Calculated properties

Within TM, the (010) facet of monoclinic HgPb2S2I2 (C2/m) (11.1 Å film) (remark: doubtful: it includes the strain energy of another functional's geometry) is found to have a surface energy γ of 0.30 J m⁻².